{"compound": "Ta₂Co₃Al", "space_group": "Cmmm, no. 65", "method": "DFT (PBEsol)", "calculated band gap [eV]": 0.0}
{"compound": "Pt₄SnSi₃S₄", "space_group": "P1, no. 1", "method": "DFT (PBEsol)", "calculated band gap [eV]": 0.9}
{"compound": "SnSi₃CGe₃", "space_group": "Pmm2, no. 25", "method": "HSE06 hybrid DFT", "calculated band gap [eV]": 0.6}
{"compound": "rocksalt SnTe", "space_group": "Fm-3m, no. 225", "method": "SCAN+rVV10", "calculated band gap [eV]": 0.0, "experimental value": "band gap 0.3 eV (rock-salt, 0 K, direct)"}
{"compound": "SrWO₄", "space_group": "P2/c, no. 13", "method": "HSE06 hybrid DFT", "calculated band gap [eV]": 4.8}
{"compound": "Cu₅In", "space_group": "P-6m2, no. 187", "method": "r2SCAN+SOC", "calculated band gap [eV]": 0.0}
{"compound": "CaMg2ZnBi2N6", "space_group": "P1", "method": "WC", "calculated band gap [eV]": 0.3}
{"compound": "Al₄La", "space_group": "I4/mmm, no. 139", "system": "on the lattice of Mg4La", "method": "HSE06 hybrid DFT", "calculated band gap [eV]": 0.0}